## a-InGaZnO (In:Ga:Zn = 5:1:3), O atom (bonded to 1 In and 3 Zn; 2.97 Å from the defect) at an O vacancy holding one H (charge +1; as H on metal; the missing O was bonded to 2 In and 2 Zn; nearest metals Zn at 1.8 Å, In at 2.2 Å, In at 2.2 Å, Zn at 2.9 Å and Zn at 3.5 Å)
LAK on r2SCAN geometries results
remark: such values missed their lab check; a learned potential made the glass
quadrupole coupling C_Q of ¹⁷O: 3.25 MHz

## clean silicon (001) surface with the 2×1 reconstruction, reaction B(CH3)3(g) → B(CH3)2* + CH3* (dissociative adsorption; the two halves go to the two atoms of one dimer) at whichever two nearby dimer atoms give the lowest path (bare Si and bare Si), simulation box cross-sectional area: 2.36 nm2
rev-vdW-DF2//r2SCAN+rVV10 results
remark: not checked against measurements
adsorption energy before reaction (negative if bound): -0.68 eV
reaction energy (from the separated reactants to the product): -1.97 eV

## RhAl (space group Pm-3m), I trapped at a vacancy of Al, I next to 8 Rh and 6 Al, including the vacancy's formation, I taken from I2 gas, removed Al referred to the pure element
RPBE on rescaled r2SCAN geometries results
remark: not checked against measurements
solution energy (without zero-point energy): 6.47 eV
solution energy (with zero-point energy from r2SCAN): 6.48 eV

## dissociation of adsorbed H<sub>2</sub>O into adsorbed OH and H on CO-precovered Mo(110) (12.5 CO per nm²), slab area 1.12 × 10⁻¹⁴ cm² per cell
harmonic transition-state theory on r2SCAN+rVV10//rev-vdW-DF2 results
remark: the same calculation in rev-vdW-DF2 missed its lab check on clean surfaces' barriers; any barrier to entering the layer is left out
log10 of the reaction probability per collision from the gas (300 °C, if the layer doesn't block it): -0.6